Crystal & Space group & System & Theory & Result \\
\hline
LiV2O4 & Fd-3m & +0.75% biaxial strain in the (001) plane & DFT-r2SCAN & density 4.102 g/cm³; mean distance to the nearest neighbour 1.945 Å; shortest distance from Li to its first shell of neighbours 1.935 Å; longest distance from Li to its first shell of neighbours 1.935 Å; strain normal to the (001) plane -0.740 % \\
TaHf$_2$C$_3$ & Immm, no. 71 & - & DFT-PBE & density 13.20 g/cm³; mean distance to the nearest neighbour 2.276 Å; lattice constant a 3.240 Å; lattice constant b 4.579 Å; lattice constant c 9.732 Å; mean distance from the Hf site to its 6 nearest neighbours 2.302 Å \\